| Compound | Space group | System | Theory | Electron affinity (EA) [eV] |
|---|---|---|---|---|
| (100)-oriented Cs₂SbOF₅ surface | I4mm, no. 107 | film thickness 6.3 Å | r²SCAN | 2.10 |
| Zr₃S₂Se₃Te | - | 2D sheet | vdW-DF3-opt2 | 5.26 |
| (100)-oriented CsCaMnCl₆ surface | C2, no. 5 | film thickness 10.4 Å | HSE12 | 5.88 |
| (100)-oriented In₂AlPSb₂ surface | I4̄m2, no. 119 | film thickness 8.8 Å | HISS+SOC | 3.76 |
| Pb5CdS6 | P-3m1 | (10-10) surface, 10.7 Å film | PBEsol | 4.12 |
| (110)-oriented LiBi₃O₄At₂ surface | Amm2, no. 38 | film thickness 5.9 Å | r²SCAN | 3.16 |
| (010)-oriented Mg₂GeO₄ surface | Pbam, no. 55 | film thickness 13.5 Å | LDA | 3.29 |
| (001)-oriented Sc₂S₃ surface | Fddd, no. 70 | film thickness 21.8 Å | MS0 | 3.97 |
| ScPS₄ | - | 2D sheet | r²SCAN | 4.53 |
| ordered W₀.₇₅Mo₀.₂₅STe | - | Se on the S site (SeS) (site 2 of 2) in a sheet, site fraction 1/12 | PBEsol | 3.72 |
| (112̄0)-oriented WN₂ surface | P6₄22, no. 181 | film thickness 6.8 Å | HISS+SOC | 5.58 |
| ordered Hf₀.₅Zr₀.₂₅Ti₀.₂₅Se₂ | - | 2D sheet | r²SCAN | 5.24 |